Computed values

At the HSE06+SOC level, free holes in triclinic LaCuW2O8 in P-1, triclinic shows a Seebeck coefficient at 900 K (doping 1e+18 per cm³) of 770 μV/K, a Seebeck coefficient at 900 K (doping 1e+19 per cm³) of 572 μV/K, a Seebeck coefficient at 900 K (doping 1e+20 per cm³) of 373 μV/K and a Seebeck coefficient at 900 K (doping 1e+21 per cm³) of 173 μV/K.
At the DFT (r2SCAN) level, BaSr4O5 in C2/m (at 300 K) shows a median free path (heat carriers) of 39 nm, a median speed (heat carriers) of 2.8 km/s and a median lifetime (heat carriers) of 12 ps.